Simulation summary

[PBEsol on rescaled r²SCAN geometries] molybdenum disilicide [I4/mmm], cleavage through a sheet of W on Mo sites in the (001) plane, C11b structure, 2.44 W per nm² or 1 per 4 primitive cells of the plane, neutral cell, cut between atomic planes 1.33 Å apart, with Si outermost on both sides (remark: not checked against measurements): change in relaxed work of separation per W atom (bulk-to-surface segregation energy, negative if embrittling) = 0.13 eV, relative change in relaxed cleavage energy compared with the pristine crystal = 1.0 %, ideal work of separation to form two relaxed surfaces = 5.32 J m⁻²